Computed values

[transition-state theory on rev-vdW-DF2//r2SCAN+rVV10 (no better than guessing on published processes)] clean tungsten (110) versus OH-terminated amorphous SiO₂ (4.1 OH/nm²), initial uptake of (cyclopentadienyl)tris(dimethylamido)hafnium after the inhibitor 1-hexyne (100 Pa; a layer with a one-molecule gap in each cell wherever it stays), precursor at 10 Pa (remark: this method missed its lab check on sticking probabilities; first steps on ideal surfaces, not a film's selectivity; one patch of a glass that a learned potential made; the slab has a lower form; this approach missed its lab check on selectivity; uptake on W(110) is rough): log10 of the uptake rate on W(110) over that on SiO2 (150 °C) = -35.7, log10 of the uptake rate on W(110) over that on SiO2 (250 °C) = -31.0, log10 of the uptake rate on W(110) over that on SiO2 (350 °C) = -27.7